First-principles data

[r2SCAN] Os2Hf [P63/mmc, no. 194], +1.5% uniaxial deformation along [11-20], cell otherwise fixed: average nearest-neighbor distance = 2.699 Å, min. Hf–1NN distance = 3.029 Å, maximum first-shell bond length around hafnium = 3.228 Å